1. zinc-blende SiGe, silicon–germanium divacancy (VSi–VGe), chemically ordered alloy, defect charge -3, total spin 1/2, approximate point group C1: DD-PBE0 on HSE06 geometries (remark: sensitive to the k-mesh) net unpaired spin on all germanium atoms combined 0.59 electrons, net unpaired spin on all silicon atoms combined 0.41 electrons
2. diamond cubic Si [Fd-3m], N–Ge defect pair (NSi–GeSi), q = 0, S = 1/2, approximately C_3v symmetry: r²SCAN on HSE06 geometries (remark: sensitive to the k-mesh) net unpaired spin on all germanium atoms combined 0.48 electrons, net unpaired spin on all nitrogen atoms combined 0.07 electrons, net unpaired spin on all silicon atoms combined 0.44 electrons
3. HfZrO4 [Pc], Ge on Hf's site, polar orthorhombic phase, Hf and Zr in alternate (001) planes, charge -1, spin 1/2, about C1 symmetry: DD-PBE0 on HSE06 geometries (remark: this charge is never the stable one) net unpaired spin on all germanium atoms combined 0.46 electrons, net unpaired spin on all hafnium atoms combined 0.02 electrons, net unpaired spin on all oxygen atoms combined 0.48 electrons, net unpaired spin on all zirconium atoms combined 0.04 electrons
4. rutile GeO<sub>2</sub>, N replacing O (NO), spin-1/2 center with charge +2 and roughly C1 symmetry: PBEsol on HSE06 geometries (remark: this charge is never the stable one) net unpaired spin on all germanium atoms combined 0.01 electrons, net unpaired spin on all nitrogen atoms combined 0.67 electrons, net unpaired spin on all oxygen atoms combined 0.32 electrons
5. low quartz (SiO<sub>2</sub>), N–Ge defect pair (NO–GeSi), spin-1/2 center with charge 0 and roughly C1 symmetry: r²SCAN on HSE06 geometries net unpaired spin on all germanium atoms combined 0.00 electrons, net unpaired spin on all nitrogen atoms combined 0.89 electrons, net unpaired spin on all oxygen atoms combined 0.11 electrons, net unpaired spin on all silicon atoms combined 0.01 electrons
6. beta-Si<sub>3</sub>N<sub>4</sub>, vacancy–Ge defect pair (VN–GeSi), charge state 0, total spin 1/2, N site with CN = 3 (avg. N–Si 1.73 Å), point group ≈ Cs: DFT-HSE06 net unpaired spin on all germanium atoms combined 0.09 electrons, net unpaired spin on all nitrogen atoms combined 0.31 electrons, net unpaired spin on all silicon atoms combined 0.60 electrons